Calculated properties

ωB97X-D3(BJ) predicts that gaseous TiF4(SMe2) (name: (dimethyl sulfide)tetrafluorotitanium) has a zero-point vibrational energy of 2.390 eV. ωB97X-D3(BJ) gives gaseous YBr2(NH2)⁻ (doublet, anion of: amidodibromoyttrium) a zero-point vibrational energy of 0.669 eV, a lowest harmonic wavenumber ν̃_min of 45 1/cm and a highest harmonic vibrational frequency of 3632 1/cm. ωB97X-D3(BJ) gives gaseous Zr(SiCl3)Cl3 (name: trichloro(trichlorosilyl)zirconium) a zero-point vibrational energy of 0.269 eV, a lowest harmonic wavenumber ν̃_min of 20 1/cm and a highest harmonic vibrational frequency of 585 1/cm. ωB97X-D3(BJ) gives gaseous W(NtBu)2 (name: bis(tert-butylimido)tungsten) a zero-point vibrational energy of 6.944 eV. ωB97X-D3(BJ) gives gaseous SiF2(NHtBu)⁻ (singlet, anion of: (tert-butylamido)difluorosilicon) a zero-point vibrational energy of 3.906 eV. ωB97X-D3(BJ) predicts that gaseous Cu(acac)(PH3)⁺ (doublet, cation of: (acetylacetonato)(phosphine)copper) has a zero-point vibrational energy of 3.854 eV. ωB97X-D3(BJ) gives gaseous Ta(O)H(OiPr)2 (name: hydridodiisopropoxooxotantalum) a zero-point vibrational energy of 5.661 eV. ωB97X-D3(BJ) predicts that gaseous AlH(NHMe)⁺ (singlet, cation of: hydrido(methylamido)aluminium) has a zero-point vibrational energy of 1.665 eV, a lowest harmonic wavenumber ν̃_min of 166 1/cm and a highest harmonic vibrational frequency of 3592 1/cm. ωB97X-D3(BJ) predicts that gaseous HfCl4(C2H4) (name: tetrachloro(ethylene)hafnium) has a zero-point vibrational energy of 1.604 eV. ωB97X-D3(BJ) predicts that gaseous AlH2(NCO)⁺ (doublet, cation of: dihydrido(isocyanato)aluminium) has a zero-point vibrational energy of 0.667 eV, a lowest harmonic wavenumber ν̃_min of 59 1/cm and a highest harmonic vibrational frequency of 2061 1/cm. ωB97X-D3(BJ) predicts that gaseous AlMe3(NHMe2) (name: (dimethylamine)trimethylaluminium) has a zero-point vibrational energy of 5.535 eV. ωB97X-D3(BJ) gives gaseous SeH(NH2)⁻ (doublet, in loosely held pieces, anion of: amidohydridoselenium) a zero-point vibrational energy of 0.723 eV, a lowest harmonic wavenumber ν̃_min of 71 1/cm and a highest harmonic vibrational frequency of 3438 1/cm. ωB97X-D3(BJ) predicts that gaseous SiMe3(NH2)⁺ (doublet, cation of: aminotrimethylsilane) has a zero-point vibrational energy of 3.699 eV. ωB97X-D3(BJ) predicts that gaseous YH(OEt)2 (name: diethoxohydridoyttrium) has a zero-point vibrational energy of 3.927 eV. ωB97X-D3(BJ) predicts that gaseous Zr(NMe2)2(OH)2 (name: bis(dimethylamido)dihydroxozirconium) has a zero-point vibrational energy of 5.109 eV. ωB97X-D3(BJ) predicts that gaseous AuBr⁻ (doublet, anion of: gold monobromide) has a zero-point vibrational energy of 0.011 eV and a harmonic vibrational wavenumber of 172 1/cm.